Computed values

With r2SCAN, we obtain for Al₂GaPdSc₃Ge₂ (space group Amm2) a shear modulus of 63.9 GPa, a Young's modulus of 160 GPa, a Poisson ratio of 0.25, a density of 5.40 g/cm³, a hydrostatic bulk modulus of 107 GPa and a universal anisotropy index of 0.39.
Calculations on Rh₄Si₅ (space group P2₁/m) with r2SCAN yield a shear modulus of 102 GPa, a Young's modulus of 260 GPa, a Poisson ratio of 0.28, a density of 7.20 g/cm³, a hydrostatic bulk modulus of 197 GPa and a universal anisotropy index of 0.22. In experiments on it, the density is 7.32 g/cm³ (Rh4Si5 type).
Calculations on La2NiPd3Ge4 (space group P-4m2) with r2SCAN yield a shear modulus of 35.2 GPa, a Young's modulus of 95.9 GPa, a Poisson ratio of 0.36, a density of 8.27 g/cm³, a hydrostatic bulk modulus of 117 GPa and a universal anisotropy index of 0.69.
With r2SCAN+rVV10, we obtain for ZrHfSe₆ (space group Pm) a shear modulus of 23.5 GPa, a Young's modulus of 58.5 GPa, a Poisson ratio of 0.25, a density of 6.47 g/cm³, a hydrostatic bulk modulus of 34.8 GPa and a universal anisotropy index of 2.3.
Calculations on VTiLa₂O₆ (space group P2₁/c) with r2SCAN+U yield a shear modulus of 82.5 GPa, a Young's modulus of 212 GPa, a Poisson ratio of 0.29, a density of 6.32 g/cm³, a hydrostatic bulk modulus of 164 GPa and a universal anisotropy index of 0.19.
Calculations on C₉H₁₄AgN₅S₃ (space group P6₃/m) with r2SCAN+rVV10 yield a shear modulus of 10.5 GPa, a Young's modulus of 27.5 GPa, a Poisson ratio of 0.32, a density of 2.11 g/cm³, a hydrostatic bulk modulus of 24.7 GPa and a universal anisotropy index of 0.32.
With r2SCAN, we obtain for IrZnSbO₆ (space group P4₂nm) a shear modulus of 95.3 GPa, a Young's modulus of 248 GPa, a Poisson ratio of 0.30, a density of 7.94 g/cm³, a hydrostatic bulk modulus of 208 GPa and a universal anisotropy index of 1.5.
With r2SCAN, we obtain for La2PtAl6Si4 (space group R-3m) a shear modulus of 50.3 GPa, a Young's modulus of 127 GPa, a Poisson ratio of 0.26, a density of 4.60 g/cm³, a hydrostatic bulk modulus of 87.7 GPa and a universal anisotropy index of 0.32.
Calculations on In₅ZnCa₆ (space group Cmmm) with r2SCAN yield a shear modulus of 23.1 GPa, a Young's modulus of 57.6 GPa, a Poisson ratio of 0.24, a density of 4.39 g/cm³, a hydrostatic bulk modulus of 37.6 GPa and a universal anisotropy index of 2.6.
With r2SCAN, we obtain for Hf₂CaSrO₆ (space group Imm2) a shear modulus of 92.0 GPa, a Young's modulus of 234 GPa, a Poisson ratio of 0.27, a density of 7.27 g/cm³, a hydrostatic bulk modulus of 169 GPa and a universal anisotropy index of 0.14.
Calculations on Ca₂GeN₂ (space group Cmce) with r2SCAN yield a shear modulus of 57.9 GPa, a Young's modulus of 142 GPa, a Poisson ratio of 0.22, a density of 3.83 g/cm³, a hydrostatic bulk modulus of 84.8 GPa and a universal anisotropy index of 0.04.
Calculations on PdSeO3 (space group P21/m) with r2SCAN+rVV10 yield a shear modulus of 13.8 GPa, a Young's modulus of 35.9 GPa, a Poisson ratio of 0.30, a density of 5.16 g/cm³, a hydrostatic bulk modulus of 28.7 GPa and a universal anisotropy index of 7.8.
Calculations on MgScLa₁₄ (space group P4/mmm) with r2SCAN yield a shear modulus of 15.0 GPa, a Young's modulus of 37.6 GPa, a Poisson ratio of 0.25, a density of 5.92 g/cm³, a hydrostatic bulk modulus of 25.2 GPa and a universal anisotropy index of 0.95.
With r2SCAN, we obtain for Sc₈Si₃Te₄S (space group R3̄m) a shear modulus of 49.2 GPa, a Young's modulus of 121 GPa, a Poisson ratio of 0.23, a density of 4.51 g/cm³, a hydrostatic bulk modulus of 75.0 GPa and a universal anisotropy index of 0.42.
Calculations on AgPt₂W (space group P4/mmm) with r2SCAN yield a shear modulus of 89.9 GPa, a Young's modulus of 236 GPa, a Poisson ratio of 0.31, a density of 18 g/cm³, a hydrostatic bulk modulus of 210 GPa and a universal anisotropy index of 0.37.
With r2SCAN, we obtain for Ga₃RhSc (space group Pm3̄m) a shear modulus of 57.1 GPa, a Young's modulus of 149 GPa, a Poisson ratio of 0.30, a density of 7.39 g/cm³, a hydrostatic bulk modulus of 125 GPa and a universal anisotropy index of 0.50.
Calculations on Y₂BaK₇B₁₅O₃₀ (space group R32) with r2SCAN yield a shear modulus of 12.1 GPa, a Young's modulus of 33.9 GPa, a Poisson ratio of 0.40, a density of 2.64 g/cm³, a hydrostatic bulk modulus of 54.3 GPa and a universal anisotropy index of 45.
Calculations on La2Ru2GeSi (space group P4mm) with r2SCAN yield a shear modulus of 38.6 GPa, a Young's modulus of 98.2 GPa, a Poisson ratio of 0.27, a density of 7.34 g/cm³, a hydrostatic bulk modulus of 62.7 GPa and a universal anisotropy index of 2.6.
With r2SCAN, we obtain for RhCoGe (space group P4/nmm) a shear modulus of 53.6 GPa, a Young's modulus of 147 GPa, a Poisson ratio of 0.38, a density of 9.77 g/cm³, a hydrostatic bulk modulus of 197 GPa and a universal anisotropy index of 4.0.
Calculations on BiYK₂Te₄ (space group P2/m) with r2SCAN+rVV10 yield a shear modulus of 18.9 GPa, a Young's modulus of 47.1 GPa, a Poisson ratio of 0.25, a density of 5.15 g/cm³, a hydrostatic bulk modulus of 30.8 GPa and a universal anisotropy index of 1.2.
With r2SCAN, we obtain for GaBiO₃ (space group Pmc2₁) a shear modulus of 57.2 GPa, a Young's modulus of 145 GPa, a Poisson ratio of 0.27, a density of 8.44 g/cm³, a hydrostatic bulk modulus of 95.2 GPa and a universal anisotropy index of 0.70.
Calculations on CsCl-type SrTe (space group Pm3̄m) with r2SCAN+rVV10 yield a shear modulus of 16.4 GPa, a Young's modulus of 43.2 GPa, a Poisson ratio of 0.32, a density of 5.37 g/cm³, a hydrostatic bulk modulus of 40.2 GPa and a universal anisotropy index of 9.5. Experimentally, SrTe (Fm-3m) has a bulk modulus of 40 GPa. Experimentally, SrTe (rock-salt, Fm-3m) has a density of 4.83 g/cm³.
With r2SCAN, we obtain for Ir₂DyB₂ (space group Fddd) a shear modulus of 52.2 GPa, a Young's modulus of 145 GPa, a Poisson ratio of 0.39, a density of 13 g/cm³, a hydrostatic bulk modulus of 211 GPa and a universal anisotropy index of 3.9.
With r2SCAN, we obtain for chalcopyrite ZnGeN₂ a shear modulus of 103 GPa, a Young's modulus of 261 GPa, a Poisson ratio of 0.27, a density of 6.09 g/cm³, a hydrostatic bulk modulus of 187 GPa and a universal anisotropy index of 1.0.